When Ag2NbO6Ta (#123) is calculated with r2SCAN, the 4d orbital population per Ag atom (occupied states) is 9.9, the barycentre of the filled part of the Ag 4d band referenced to the valence band edge Ev is -1.33 eV, the 5d orbital population per Ta atom (occupied states) is 2.3, the barycentre of the filled part of the Ta 5d band referenced to the valence band edge Ev is -4.34 eV, the 4d orbital population per Nb atom (occupied states) is 2.5 and the barycentre of the filled part of the Nb 4d band referenced to the valence band edge Ev is -4.31 eV.